Compound, Symmetry, Theory, Remark, Conduction-band effective mass [m0]
GaCd₂AgTe₄, Pmn2₁, SG4, -, 0.06
SrBa₅O₂S₄, C2/m, r2SCAN meta-GGA, doubtful, 0.48
In₃Al₂GaP₅Bi, Cm, HSE06 hybrid DFT, -, 0.12
CdNa₂GeS₄, I4̄, HSE06 hybrid DFT, -, 0.31
Al₂GeS, I4̄2d, mBJ, -, 0.37
Ag₃Fr₂I₂Br₃, C2/m, r2SCAN meta-GGA, -, 0.29
ordered SiSe₀.₅S₁.₅, P2₁, SCAN+rVV10, -, 0.57
Ga3Al2P4As, R3m, r2SCAN meta-GGA, -, 0.36
PdYAs, F4̄3m, r2SCAN meta-GGA, doubtful, 0.09
AlB₄N₅, I4̄m2, DFT (PBEsol), -, 0.50
AgTlTe, P4/nmm, DFT (PBEsol), -, 0.14
Na2Hg2TeSe, C2/m, optB88-vdW, -, 0.31
AgGaGeS4, I-4, DFT (PBEsol), -, 0.26
SnCdCu₂Se₃S, Cm, HSE06 hybrid DFT, -, 0.10
ordered Mo₀.₂₅W₀.₇₅O₂, Pm3̄m, HSE06 hybrid DFT, -, 0.86
Pt₂Ti₂GeSi, R3m, DFT (PBEsol), -, 0.54